First-principles data

| Crystal | Space group | Case | Theory | Remark | Result |
|---|---|---|---|---|---|
| tetragonal Ag5Ca2Zn2 | P4/mmm, no. 123 | - | r2SCAN meta-GGA | - | density of states within about 0.4 eV of the Fermi level 0.366 states/eV per atom |
| L10 IrNb | - | point defect Bi_Nb, 1 in 16 | r2SCAN-L | - | density of states within about 0.4 eV of the Fermi level 0.769 states/eV per atom |
| tetragonal Co8Nb2TaTi | P-4m2, no. 115 | point defect W_Nb, 1 in 4 | r2SCAN meta-GGA | - | density of states within about 0.4 eV of the Fermi level 1.055 states/eV per atom; spin polarisation near the Fermi level -1.96 %; largest spin moment on one atom 1.477 μB |
| tetragonal Ir3Ni | P4/mmm, no. 123 | neutral point defect V_Ni, 32-atom cell | r2SCAN meta-GGA | - | density of states within about 0.4 eV of the Fermi level 1.029 states/eV per atom |
| orthorhombic CSiV3 | Cmcm, no. 63 | - | HISS | - | density of states within about 0.4 eV of the Fermi level 0.378 states/eV per atom |
| trigonal C5MoSi3Ti | P3m1, no. 156 | point defect Bi_Ti, 1 in 4 | HSE12s | - | density of states within about 0.4 eV of the Fermi level 0.172 states/eV per atom |
| tetragonal Fe4Ni7Pt3 | P4/mmm, no. 123 | point defect Mn_Ni (site 1 of 4), 14.3% Mn | HSE06 hybrid DFT | doubtful: it relaxed to a cell whose proportions differ from the given one's by over 8% | density of states within about 0.4 eV of the Fermi level 0.349 states/eV per atom; spin polarisation near the Fermi level -33.66 %; net spin moment of the cell 24.03 μB; largest spin moment on one atom 4.325 μB |
| tetragonal Au2MnPd9 | P4/mmm, no. 123 | - | r2SCAN meta-GGA | - | density of states within about 0.4 eV of the Fermi level 0.920 states/eV per atom; spin polarisation near the Fermi level -15.75 %; largest spin moment on one atom 4.267 μB |
| tetragonal InNbPt6 | P4/mmm, no. 123 | point defect Sc_Nb, 1 in 4 | HSE06 hybrid DFT | - | density of states within about 0.4 eV of the Fermi level 0.315 states/eV per atom |
| Sc3Ni2In4 | P-6 | - | r2SCAN meta-GGA | - | density of states within about 0.4 eV of the Fermi level 0.379 states/eV per atom |
| tetragonal Pt4Si | P4/nmm, no. 129 | - | optB88-vdW | - | density of states within about 0.4 eV of the Fermi level 0.629 states/eV per atom |
| Cu3Sb | Pm-3m | - | SG4 | - | density of states within about 0.4 eV of the Fermi level 0.290 states/eV per atom |
| In3AsSb2 | P1 | neutral In vacancy (next to 1 As, 2 In and 3 Sb), 36-atom cell | mBEEF | - | density of states within about 0.4 eV of the Fermi level 0.384 states/eV per atom |
| cubic Al2Pd | Fm-3m, no. 225 | point defect Ru_Al, 1 in 32 | r2SCAN+D3(BJ) | doubtful | density of states within about 0.4 eV of the Fermi level 0.378 states/eV per atom |
| In2GaPBi2 | F222 | - | DFT (PBEsol) | - | density of states within about 0.4 eV of the Fermi level 0.135 states/eV per atom |
| trigonal Ca6PtRh | P-31c, no. 163 | - | r2SCAN+SOC | - | density of states within about 0.4 eV of the Fermi level 0.536 states/eV per atom |
| tetragonal MgSnTi2 | P4/mmm, no. 123 | point defect In_Mg, 1 in 8 | WC | - | density of states within about 0.4 eV of the Fermi level 1.017 states/eV per atom |
| Hf2NbTe6 | - | sheet | r2SCAN meta-GGA | - | density of states within about 0.4 eV of the Fermi level 0.477 states/eV per atom |
| monoclinic MoRu5Ta2W2 | P2/m, no. 10 | - | DFT (PBEsol) | - | density of states within about 0.4 eV of the Fermi level 0.640 states/eV per atom |
| monoclinic Cu2RhZn5 | C2/m, no. 12 | - | BEEF-vdW | - | density of states within about 0.4 eV of the Fermi level 0.282 states/eV per atom |
| monoclinic Au2Ca3Zn9 | C2/m, no. 12 | - | HSE06 hybrid DFT | - | density of states within about 0.4 eV of the Fermi level 0.326 states/eV per atom |
| TiWPt2Al4 | Pmm2 | - | r2SCAN meta-GGA | - | density of states within about 0.4 eV of the Fermi level 0.495 states/eV per atom |
| tetragonal Au2Cu2Sn | P4/mbm, no. 127 | point defect Al_Sn, 1 in 6 | r2SCAN meta-GGA | - | density of states within about 0.4 eV of the Fermi level 0.267 states/eV per atom |
| cubic Al2La6O | Fm-3m, no. 225 | neutral point defect Al_La, 36-atom cell | DFT (PBEsol) | - | density of states within about 0.4 eV of the Fermi level 1.050 states/eV per atom |
| monoclinic NbS8Sn2V | P2/m, no. 10 | point defect Cl_S (site 2 of 4), 1 in 16 | DFT-LDA | - | density of states within about 0.4 eV of the Fermi level 0.363 states/eV per atom; spin polarisation near the Fermi level 38.02 %; net spin moment of the cell 4.256 μB; largest spin moment on one atom 1.572 μB |
| triclinic CdHf4Pt4Zn3 | P-1, no. 2 | - | r2SCAN meta-GGA | - | density of states within about 0.4 eV of the Fermi level 0.374 states/eV per atom; energy of mixing from HfPtZn and HfPtCd in the Cmcm structure 8.959 meV/atom |
| Ag2CuSnTe4 | I-42m | neutral H interstitial, 32-atom cell | r2SCAN meta-GGA | - | density of states within about 0.4 eV of the Fermi level 0.365 states/eV per atom |
| C54 TiSi2 | Fddd | K substituting for Ti, 6.25% K | HSE06 hybrid DFT | - | density of states within about 0.4 eV of the Fermi level 0.279 states/eV per atom |
| Ta2NbSiC4 | P3m1 | Ge substituting for C (next to 1 Nb and 3 Ta), 1 in 16 | r2SCAN+SOC | - | density of states within about 0.4 eV of the Fermi level 0.362 states/eV per atom |
| cubic Co4NbNi | F-43m, no. 216 | neutral point defect V_Nb, 24-atom cell | r2SCAN-L | - | density of states within about 0.4 eV of the Fermi level 1.251 states/eV per atom; spin polarisation near the Fermi level -63.08 %; net spin moment of the cell 24.65 μB; largest spin moment on one atom 1.597 μB |
| monoclinic Ga3In3P2Sb4 | Cm, no. 8 | - | r2SCAN meta-GGA | - | density of states within about 0.4 eV of the Fermi level 0.083 states/eV per atom |
| cubic GeSnV6 | Pm-3, no. 200 | neutral point defect Vac_Ge, 32-atom cell | HSE06 hybrid DFT | - | density of states within about 0.4 eV of the Fermi level 0.792 states/eV per atom |